With r²SCAN, we obtain for H as an interstitial at the interface of TiC(111) on 4H-SiC(000-1) (0.76×10¹⁴ per cm²) (remark: an idealized interface; this method failed its lab check on Si and Ge) a ΔΦBn (doped − undoped) of 0.02 eV.

Calculations on a Cr(110)/Ca-ended CaZrO3(010) (orthorhombic perovskite structure) stack with r²SCAN+rVV10 with HSE06 band edges yield a Schottky barrier Φn of 1.55 eV.

Calculations on zinc-blende BN(110) with a K2PtCl4(201) overlayer with r²SCAN+rVV10 with HSE06 band edges yield a VBO (K2PtCl4 relative to BN) of 0.73 eV and a CBO (K2PtCl4 relative to BN) of -2.00 eV.

With r²SCAN+rVV10 with HSE06 band edges, we obtain for I4/mmm Ba2ZrS4(001) on Ia-3 Lu2O3(100) a VBO (Ba2ZrS4 relative to Lu2O3) of 1.34 eV and a CBO (Ba2ZrS4 relative to Lu2O3) of -3.02 eV.

Calculations on Y2Ge2O7(001) with a MgPd(100) overlayer with r²SCAN+rVV10 yield a shortest distance across the interface of 1.98 Å.

With r²SCAN+rVV10, we obtain for a CuPd(110)/MgCO3(10−14) (calcite structure) stack a film–substrate separation of 2.26 Å.

Calculations on crystalline Nb3TiN4 on amorphous HfO2 with r²SCAN (remark: a learned potential made the glass; this method failed its lab check) yield a metal gate effective work function of 3.583 eV.

Calculations on AgTcO4(001) with a NbAs(001) overlayer with r²SCAN+rVV10 yield a shortest distance across the interface of 2.01 Å and an interface dipole potential step ΔV of -1.10 eV.

With r²SCAN, we obtain for PdIn on ZnTe(001) an areal energy density of the interface of 0.76 J m-2.

With r²SCAN with HSE06 band edges, we obtain for the interface between Ni4B3 and ZnSe(001) (remark: this method failed its lab check) a Schottky barrier Φn of 1.04 eV and a Schottky barrier Φp of 1.25 eV.

With r²SCAN+rVV10, we obtain for MgMoN2(0001) with a Sc2O2S(0001) overlayer a W_sep of 0.92 J m-2, a shortest distance across the interface of 2.04 Å and an interface dipole potential step ΔV of -0.26 eV.

With r²SCAN+rVV10, we obtain for ThN(111) with a Cr3Si(111) overlayer a W_sep of 4.12 J m-2, a shortest distance across the interface of 2.86 Å and a work function difference (Cr3Si minus ThN) of 0.91 eV.

With r²SCAN+rVV10, we obtain for Fm-3m Rh2P(110) on Fdd2 Sr3As4(010) (remark: this method failed a lab check: work of separation) a W_sep of 1.55 J m-2.

Calculations on an Ir(111)/WSi2(001) (molybdenum disilicide structure) stack with r²SCAN+rVV10 yield a film–substrate separation of 1.82 Å.

With r²SCAN+rVV10, we obtain for CdTe(110) with a HfB12(110) overlayer a shortest distance across the interface of 2.23 Å.

With r²SCAN, we obtain for a crystalline Pt3Tc electrode on Al2O3, with 2 interfacial O atoms per nm² (remark: a learned potential made the glass) a workfunction of the detached gate metal of 5.750 eV and an unrelaxed W_sep of 1.632 J m-2.

With r²SCAN+rVV10, we obtain for WSi2(101) with a LaOBr(001) overlayer (remark: an idealized interface; this method failed its lab check) an inverse interfacial capacitance density at fixed ionic positions of 6.9 m²/F and a ΔEOT (frozen ions) of 2.4 Å.

Calculations on hexagonal MoS2(0001) with an AlN(0001)A overlayer with r²SCAN+rVV10 with HSE06 band edges yield a VBO (AlN relative to MoS2) of -0.55 eV and a CBO (AlN relative to MoS2) of 3.65 eV.

With r²SCAN+rVV10 with HSE06 band edges, we obtain for a Zn(0001)/CaF2(110) (fluorite structure) stack a Schottky barrier Φn of 4.02 eV.

With r²SCAN+rVV10, we obtain for ZnF2(110) with a cubic LaAlO3(110) overlayer a W_sep of 1.74 J m-2, a shortest distance across the interface of 1.85 Å and an interface dipole potential step ΔV of -0.93 eV.

With r²SCAN+rVV10, we obtain for the Zn(10-10)/single-layer α-In2Se3 (octahedral In down) contact a vacuum level shift on adding the 2D layer of -0.523 eV.

With r²SCAN, we obtain for ReO3 on c-BN(001) an areal energy density of the interface of -3.58 J m-2.

Calculations on CaHBr(001) with a tetragonal BaTiO3(100) overlayer with r²SCAN+rVV10 yield a shortest distance across the interface of 3.00 Å.

Calculations on SrS2(112) with a SrMg2As2(10-11) overlayer with r²SCAN+rVV10 with HSE06 band edges yield a VBO (SrMg2As2 relative to SrS2) of 0.14 eV and a CBO (SrMg2As2 relative to SrS2) of -0.38 eV.